RPBE//r2SCAN+rVV10 gives the etch step (*O)2Si(OH)2 + HCl(g) + H2O(g) → (*O)2SiCl(OH) + H2O(g) + H2O(g) (HCl replacing OH, with H2O as the proton's relay) on hydroxylated α-quartz SiO₂(0001) with 9.7 geminal silanols per nm² (cell area 1.44 nm²) (remark: r2SCAN+rVV10 missed its lab check on barriers; a higher saddle may lie on the way; the saddle covers only a later part of the step) an intrinsic activation energy (relative to the adsorbed reactant) of 1.32 eV, an energy of the TS referenced to the separated reactants of 1.12 eV and an effective activation energy Ea,eff (largest uphill climb from any state to a later one, desorption included) of 1.32 eV. HSE06-D3(BJ)//r2SCAN+rVV10 with a ωB97M-V cluster correction predicts that the etch step (*Si)3Si(CH3) + HF(g) → (*Si)2SiF(CH3) + *SiH (HF breaking the Si-Si back bond) on H-Si(111) surface with each top Si atom singly terminated (in-plane cell area of 1.15 nm²) (remark: r2SCAN+rVV10 missed its lab check on barriers; a lower path may exist) has an energy barrier from the adsorbed reactants to the transition state of 2.19 eV, a ΔE‡ measured from the separated reactants of 2.06 eV and a backward barrier of 2.29 eV. HSE06-D3(BJ)//r2SCAN+rVV10 gives the etch step (*Ge)2(*GeH)Ge(SH) + HCl(g) → (*Ge)(*GeH)GeCl(SH) + *GeH (HCl breaking the Ge-Ge back bond) on Ge(100)-(2×1) with mixed SH/H termination, one SH and one H on every dimer, all SH on a common side of the row (site Ge starting with bonds to S at 2.26 Å and to Ge at 2.45, 2.46, 2.50 Å, 1.28 nm² cell) (remark: r2SCAN+rVV10 missed its lab check on barriers; a lower path may exist) an intrinsic activation energy (relative to the adsorbed reactant) of 1.42 eV, an energy of the TS referenced to the separated reactants of 1.09 eV, a barrier height for the reverse reaction of 0.64 eV and a max_(i<j) (Ej − Ei) along the reaction path of 1.42 eV.